DFT results

C15 Mo$_2$Hf, neutral hafnium vacancy, 24-atom supercell, Hf-rich conditions | HSE06 (remark: doubtful: it includes the strain energy of another functional's geometry) | defect formation energy: 6.55 eV